Simulation summary

| Compound | Case | Method | Remark | Result |
|---|---|---|---|---|
| dissociation of adsorbed SiClF3 into SiClF2* and F* on Si-terminated CoSi2(111) | - | harmonic transition-state theory on RPBE//rev-vdW-DF2 | the reactant is unbound in this method, so this means little | log10 of the forward rate constant in s⁻¹ (200 °C) -2.2; log10 of the forward rate constant in s⁻¹ (300 °C) 0.3; log10 of the forward rate constant in s⁻¹ (400 °C) 2.0 |
| H abstraction from adsorbed 1,3-CHD by the Ru(10-15) surface to form cyclo[CH2CHCHCHCHCH]* and H* | chd: 1,3-cyclohexadiene | harmonic transition-state theory on optB88-vdW//rev-vdW-DF2 | the same calculation in rev-vdW-DF2 missed its lab check on barriers | log10 of the forward rate constant in s⁻¹ (200 °C) 10.4; log10 of the forward rate constant in s⁻¹ (300 °C) 10.8; log10 of the forward rate constant in s⁻¹ (400 °C) 11.1; log10 of the backward rate constant in s⁻¹ (300 °C, per site at unit coverages) 6.5; log10 of the reaction probability per collision from the gas (300 °C) 0.0 |
| Al(CH3)Cl(ads) → Al(CH3)(ads) + Cl(ads) on the Mo(111) surface | - | harmonic transition-state theory on rev-vdW-DF2 | this method missed its lab check on barriers | log10 of the forward rate constant in s⁻¹ (200 °C) 10.6; log10 of the forward rate constant in s⁻¹ (300 °C) 11.0; log10 of the forward rate constant in s⁻¹ (400 °C) 11.3; log10 of the backward rate constant in s⁻¹ (300 °C, per site at unit coverages) 8.7 |
| reaction H2* + F* → HF* + H* on Mo/Si-terminated tetragonal MoSi2(110) | - | harmonic transition-state theory on rev-vdW-DF2 | this method missed its lab check on barriers | log10 of the forward rate constant in s⁻¹ (200 °C, per site at unit coverages) 0.7; log10 of the forward rate constant in s⁻¹ (300 °C, per site at unit coverages) 2.7; log10 of the forward rate constant in s⁻¹ (400 °C, per site at unit coverages) 4.0; log10 of the backward rate constant in s⁻¹ (300 °C, per site at unit coverages) 11.4 |
| the reaction Ni(CH3N(CH3)CH2CHN(CH3)CH3)* → Ni* + CH3N(CH3)CH2CHN(CH3)CH3* on Si-terminated NiSi2(111) | - | harmonic transition-state theory on optB88-vdW//rev-vdW-DF2 | the same calculation in rev-vdW-DF2 missed its lab check on barriers; an earlier saddle may be higher | log10 of the forward rate constant in s⁻¹ (200 °C) 4.6; log10 of the forward rate constant in s⁻¹ (300 °C) 6.2; log10 of the forward rate constant in s⁻¹ (400 °C) 7.3; log10 of the backward rate constant in s⁻¹ (300 °C, per site at unit coverages) 7.3 |
| the reaction cyclo[C(CF3)CHC(CF3)OSiO]* → SiOC(CF3)(CHC(CF3)(O))* on Ir(211) | - | harmonic transition-state theory on r2SCAN+rVV10//rev-vdW-DF2 | the same calculation in rev-vdW-DF2 missed its lab check on barriers | log10 of the forward rate constant in s⁻¹ (200 °C) 6.4; log10 of the forward rate constant in s⁻¹ (300 °C) 7.5; log10 of the forward rate constant in s⁻¹ (400 °C) 8.2; log10 of the backward rate constant in s⁻¹ (300 °C) 7.0 |
| dissociation of adsorbed CH3CCHC into CH2CCHC* and H* on Al-terminated θ-CuAl2(001) | - | harmonic transition-state theory on r2SCAN+rVV10//rev-vdW-DF2 | the same calculation in rev-vdW-DF2 missed its lab check on barriers; the surface itself rearranges | log10 of the forward rate constant in s⁻¹ (200 °C) 2.3; log10 of the forward rate constant in s⁻¹ (300 °C) 4.0; log10 of the forward rate constant in s⁻¹ (400 °C) 5.3; log10 of the backward rate constant in s⁻¹ (300 °C, per site at unit coverages) 7.6 |
| the reaction COOH* → CO* + OH* on Si-terminated NbSi2(10-12) | - | harmonic transition-state theory on optB88-vdW//rev-vdW-DF2 | the same calculation in rev-vdW-DF2 missed its lab check on barriers; the surface itself rearranges | log10 of the forward rate constant in s⁻¹ (200 °C) 6.1; log10 of the forward rate constant in s⁻¹ (300 °C) 7.4; log10 of the forward rate constant in s⁻¹ (400 °C) 8.4; log10 of the backward rate constant in s⁻¹ (300 °C, per site at unit coverages) -4.3 |
| reaction cyclo[CH(SiI)CHCHCHCH]* → cyclo[CH(Si)CHCHCHCH]* + I* on Si-terminated TiSi(210) (axes b < c < a) | - | harmonic transition-state theory on r2SCAN+rVV10//rev-vdW-DF2 | the same calculation in rev-vdW-DF2 missed its lab check on barriers | log10 of the forward rate constant in s⁻¹ (200 °C) 3.1; log10 of the forward rate constant in s⁻¹ (300 °C) 4.6; log10 of the forward rate constant in s⁻¹ (400 °C) 5.7; log10 of the backward rate constant in s⁻¹ (300 °C, per site at unit coverages) 6.5 |
| reaction Al(N(CH3)2)(iPr-amd)* → Al(N(CH3)2)* + iPr-amd* on Al/Ni-terminated NiAl(110) | iPr-amd: N,N'-diisopropylacetamidinate | harmonic transition-state theory on optB88-vdW//rev-vdW-DF2 | the same calculation in rev-vdW-DF2 missed its lab check on barriers; the saddle has no imaginary mode on a rigid slab; DFT didn't follow the whole path | log10 of the forward rate constant in s⁻¹ (200 °C) -1.5; log10 of the forward rate constant in s⁻¹ (300 °C) 1.1; log10 of the forward rate constant in s⁻¹ (400 °C) 3.0; log10 of the backward rate constant in s⁻¹ (300 °C, per site at unit coverages) 8.8 |
| dissociation of adsorbed AlH3(N(CH3)3) into adsorbed AlH2(N(CH3)3) and an adsorbed H atom on the Al/Co-terminated (110) surface of CoAl | - | harmonic transition-state theory on RPBE//rev-vdW-DF2 | it probably has a faster way to split | log10 of the forward rate constant in s⁻¹ (200 °C) 13.0; log10 of the forward rate constant in s⁻¹ (300 °C) 13.1; log10 of the forward rate constant in s⁻¹ (400 °C) 13.1; log10 of the backward rate constant in s⁻¹ (300 °C, per site at unit coverages) 11.5; log10 of the reaction probability per collision from the gas (300 °C) 0.0 |
| reaction CHCHCHCHCHC* → CHCCHCHCHC* + H* on Ru/Si-terminated CsCl-type RuSi(110) | - | harmonic transition-state theory on r2SCAN+rVV10//rev-vdW-DF2 | the same calculation in rev-vdW-DF2 missed its lab check on barriers; the barrier may be too low, as DFT didn't follow the whole path | log10 of the forward rate constant in s⁻¹ (200 °C) 3.8; log10 of the forward rate constant in s⁻¹ (300 °C) 5.5; log10 of the forward rate constant in s⁻¹ (400 °C) 6.7; log10 of the backward rate constant in s⁻¹ (300 °C, per site at unit coverages) 5.6 |
| TiHNCl(ads) → TiHN(ads) + Cl(ads) on TiN(100) with mixed N/Ti termination | - | harmonic transition-state theory on r2SCAN+rVV10//rev-vdW-DF2 | the same calculation in rev-vdW-DF2 missed its lab check on barriers | log10 of the forward rate constant in s⁻¹ (200 °C) -2.6; log10 of the forward rate constant in s⁻¹ (300 °C) 0.1; log10 of the forward rate constant in s⁻¹ (400 °C) 2.0; log10 of the backward rate constant in s⁻¹ (300 °C, per site at unit coverages) 11.2 |
| Ni(CH2CHCH2)2* decomposition to Ni(CH2CHCH2)* + CH2CHCH2* on an Ni-terminated δ-Ni2Si(100) slab with axes labelled so that b < a < c | - | harmonic transition-state theory on r2SCAN+rVV10//rev-vdW-DF2 | the same calculation in rev-vdW-DF2 missed its lab check on barriers | log10 of the forward rate constant in s⁻¹ (200 °C) 11.4; log10 of the forward rate constant in s⁻¹ (300 °C) 11.7; log10 of the forward rate constant in s⁻¹ (400 °C) 12.0; log10 of the backward rate constant in s⁻¹ (300 °C, per site at unit coverages) 6.4; log10 of the reaction probability per collision from the gas (300 °C) 0.0 |
| decomposition of adsorbed SiH3SiH to adsorbed SiH3 and adsorbed SiH on Ni/Si-terminated NiSi(111) | - | harmonic transition-state theory on rev-vdW-DF2 | this method missed its lab check on barriers; the surface itself rearranges | log10 of the forward rate constant in s⁻¹ (200 °C) 9.8; log10 of the forward rate constant in s⁻¹ (300 °C) 10.2; log10 of the forward rate constant in s⁻¹ (400 °C) 10.6; log10 of the backward rate constant in s⁻¹ (300 °C, per site at unit coverages) 1.2 |
| splitting of surface-bound TaH into adsorbed tantalum and hydrogen atoms on Si-terminated TaSi2(10-12) | - | harmonic transition-state theory on r2SCAN+rVV10//rev-vdW-DF2 | the same calculation in rev-vdW-DF2 missed its lab check on barriers; the surface itself rearranges | log10 of the forward rate constant in s⁻¹ (200 °C) 7.4; log10 of the forward rate constant in s⁻¹ (300 °C) 8.4; log10 of the forward rate constant in s⁻¹ (400 °C) 9.1 |
| surface step MoCl5* + SiI3* → MoCl4* + SiClI3* on the silicon-terminated (110) face of Mo3Si | - | harmonic transition-state theory on r2SCAN+rVV10//rev-vdW-DF2 | the same calculation in rev-vdW-DF2 missed its lab check on barriers | log10 of the forward rate constant in s⁻¹ (200 °C, per site at unit coverages) 2.4; log10 of the forward rate constant in s⁻¹ (300 °C, per site at unit coverages) 4.2; log10 of the forward rate constant in s⁻¹ (400 °C, per site at unit coverages) 5.5; log10 of the backward rate constant in s⁻¹ (300 °C, per site at unit coverages) 4.0 |
| reaction ScHCp2* + H* → ScCp2* + H2* on Al/Sc-terminated Al3Sc(111) | - | harmonic transition-state theory on RPBE//rev-vdW-DF2 | only an estimate, as no saddle converged | log10 of the forward rate constant in s⁻¹ (200 °C, per site at unit coverages) 2.1; log10 of the forward rate constant in s⁻¹ (300 °C, per site at unit coverages) 4.0; log10 of the forward rate constant in s⁻¹ (400 °C, per site at unit coverages) 5.3; log10 of the backward rate constant in s⁻¹ (300 °C, per site at unit coverages) 7.0 |
| CH2OH(a) → CHOH(a) + H(a) step on the C49-TiSi2(021) slab terminated by Si (bulk cell with a < c < b) | - | harmonic transition-state theory on RPBE//rev-vdW-DF2 | - | log10 of the forward rate constant in s⁻¹ (200 °C) 1.8; log10 of the forward rate constant in s⁻¹ (300 °C) 3.7; log10 of the forward rate constant in s⁻¹ (400 °C) 5.1; log10 of the backward rate constant in s⁻¹ (300 °C, per site at unit coverages) 9.4 |
| the reaction Rh(CH2CHCH2)3* + O* → Rh(CH2CHCH2)2* + CH2CH(CH2)O* on Rh(211) | - | harmonic transition-state theory on optB88-vdW//rev-vdW-DF2 | the same calculation in rev-vdW-DF2 missed its lab check on barriers; a much lower path may exist; only an estimate, as no saddle converged | log10 of the forward rate constant in s⁻¹ (200 °C, per site at unit coverages) 1.6; log10 of the forward rate constant in s⁻¹ (300 °C, per site at unit coverages) 3.6; log10 of the forward rate constant in s⁻¹ (400 °C, per site at unit coverages) 5.1; log10 of the backward rate constant in s⁻¹ (300 °C, per site at unit coverages) 5.6 |
| dissociation of adsorbed AlClI2 into AlI2* and Cl* on Al-terminated Al3Ti(110) | - | harmonic transition-state theory on optB88-vdW//rev-vdW-DF2 | the same calculation in rev-vdW-DF2 missed its lab check on barriers | log10 of the forward rate constant in s⁻¹ (200 °C) 10.9; log10 of the forward rate constant in s⁻¹ (300 °C) 11.2; log10 of the forward rate constant in s⁻¹ (400 °C) 11.5; log10 of the backward rate constant in s⁻¹ (300 °C, per site at unit coverages) 11.9; log10 of the reaction probability per collision from the gas (300 °C) 0.0 |
| AlCl3* + RhCl3* → AlCl4* + RhCl2* on RhAl(110) (Al/Rh termination) | - | harmonic transition-state theory on RPBE//rev-vdW-DF2 | close to its periodic image, so may depend on the cell's size; an earlier saddle may be higher; further bonds break past the saddle | log10 of the forward rate constant in s⁻¹ (200 °C, per site at unit coverages) 8.7; log10 of the forward rate constant in s⁻¹ (300 °C, per site at unit coverages) 9.2; log10 of the forward rate constant in s⁻¹ (400 °C, per site at unit coverages) 9.6; log10 of the backward rate constant in s⁻¹ (300 °C, per site at unit coverages) 3.8 |
| the reaction CHCHCHCC* → CHCHCH* + C2* on Al-terminated RuAl(100) | - | harmonic transition-state theory on RPBE//rev-vdW-DF2 | the barrier may be too low, as DFT didn't follow the whole path | log10 of the forward rate constant in s⁻¹ (200 °C) 1.6; log10 of the forward rate constant in s⁻¹ (300 °C) 3.7; log10 of the forward rate constant in s⁻¹ (400 °C) 5.2; log10 of the backward rate constant in s⁻¹ (300 °C, per site at unit coverages) 4.7 |
| surface step CuCl* + H* → Cu* + HCl* on the Cu(111) surface | - | harmonic transition-state theory on rev-vdW-DF2 | this method missed its lab check on barriers; only an estimate, as no saddle converged | log10 of the forward rate constant in s⁻¹ (200 °C, per site at unit coverages) 1.8; log10 of the forward rate constant in s⁻¹ (300 °C, per site at unit coverages) 4.1; log10 of the forward rate constant in s⁻¹ (400 °C, per site at unit coverages) 5.6; log10 of the backward rate constant in s⁻¹ (300 °C, per site at unit coverages) 12.4 |